HISS run on ordered MnAs0.5Sb0.5(11-20) (P-6m2), film thickness 5.6 Å finished: computed band gap = 0.00 eV